Simulation summary

| Crystal | Symmetry | System | Functional | Remark | Ω_rel at q = 0 [Å³] |
|---|---|---|---|---|---|
| α-quartz SiO2 | P3221 | Tc on Si's site, in its lowest form at each charge | HSE | the spin is unsure; not checked against measurements | 12.6 |